First-principles data

| Crystal | Case | Functional | Remark | Result |
|---|---|---|---|---|
| niobium-doped In2O3 (Ia-3) with [Nb_In] = 1.9×10²¹ cm⁻³ (6.25% of that sublattice) | periodic array of neutral dopants, site beside 6 O, at the undoped r2SCAN lattice, a competing form, moved to the site beside 6 O, site symmetry -3 | r2SCAN | not checked against measurements | energy relative to the preferred form with site symmetry 2 0.06 eV; average Nb nearest-neighbor distance 2.077 Å; displacement Δr of Nb relative to the host lattice site 0.00 Å; magnetic moment per dopant atom 1.01 μB |
| Nb-substituted In2O3 (Ia-3, 3.12% of In atoms replaced, dopant density 9.5×10²⁰ cm⁻³) | periodic array of neutral dopants, site beside 6 O, at the undoped r2SCAN lattice, a competing form, moved to the site beside 6 O, site symmetry -3 | r2SCAN | not checked against measurements | energy relative to the preferred form with site symmetry 2 0.25 eV; average Nb nearest-neighbor distance 2.054 Å; displacement Δr of Nb relative to the host lattice site 0.00 Å; magnetic moment per dopant atom 0.61 μB |
| W-substituted In2O3 (Ia-3, 3.12% of In atoms replaced, dopant density 9.5×10²⁰ cm⁻³) | periodic array of neutral dopants, site beside 6 O, at the undoped r2SCAN lattice, second-lowest competing form, moved to the site beside 6 O, site symmetry -3 | r2SCAN | not checked against measurements | energy relative to the preferred form with site symmetry 2 0.66 eV; average W nearest-neighbor distance 2.003 Å; displacement Δr of W relative to the host lattice site 0.00 Å |
| zirconium-doped In2O3 (Ia-3) with [Zr_In] = 1.9×10²¹ cm⁻³ (6.25% of that sublattice) | periodic array of neutral dopants, site beside 6 O, at the undoped r2SCAN lattice, a competing form, moved to the site beside 6 O, site symmetry -3 | r2SCAN | not checked against measurements | energy relative to the preferred form with site symmetry 2 0.22 eV; average Zr nearest-neighbor distance 2.115 Å; displacement Δr of Zr relative to the host lattice site 0.00 Å |
| yttrium-doped In2O3 (Ia-3) with [Y_In] = 1.9×10²¹ cm⁻³ (6.25% of that sublattice) | periodic array of neutral dopants, site beside 6 O, at the undoped r2SCAN lattice, a competing form, moved to the site beside 6 O, site symmetry -3 | r2SCAN | not checked against measurements | energy relative to the preferred form with site symmetry 2 0.08 eV; average Y nearest-neighbor distance 2.254 Å; displacement Δr of Y relative to the host lattice site 0.00 Å |
| In2O3 (Ia-3) with Lu on 3.12% of the In sites (9.5×10²⁰ cm⁻³) | periodic array of neutral dopants, site beside 6 O, at the undoped r2SCAN lattice, a competing form, moved to the site beside 6 O, site symmetry -3 | r2SCAN | not checked against measurements | energy relative to the preferred form with site symmetry 2 0.08 eV; average Lu nearest-neighbor distance 2.202 Å; displacement Δr of Lu relative to the host lattice site 0.00 Å |
| La-substituted In2O3 (Ia-3, 3.12% of In atoms replaced, dopant density 9.5×10²⁰ cm⁻³) | periodic array of neutral dopants, site beside 6 O, at the undoped r2SCAN lattice, a competing form, moved to the site beside 6 O, site symmetry -3 | r2SCAN | not checked against measurements | energy relative to the preferred form with site symmetry 2 0.02 eV; average La nearest-neighbor distance 2.376 Å; displacement Δr of La relative to the host lattice site 0.00 Å |